When the O-O pair (O_i–O_i) in bixbyite In2O3 (charge +1, spin 1/2, about C1 symmetry, nucleus: In with 5 O at 2.06 to 2.20 Å, 3.02 Å from the atom with the most spin) is calculated with PBEsol on HSE06 geometries, the quadrupole coupling eQVzz/h of ¹¹⁵In is 193 MHz and the net spin on the atom (in its Voronoi cell) is 0.004 electrons. When the vacancy-Sn pair (V_Ga–Sn_Ga) in InGaZnO4 (P2/m) (Ga and Zn ordered in rows, charge -1, spin 1/2, about C1 symmetry, nucleus: In with 6 O at 2.09 to 2.25 Å, 4.81 Å from the atom with the most spin) is calculated with HSE (remark: this charge is never the stable one), the quadrupole coupling eQVzz/h of ¹¹⁵In is 198 MHz, the field-gradient asymmetry η is 0.60 and the net spin on the atom (in its Voronoi cell) is 0.000 electrons.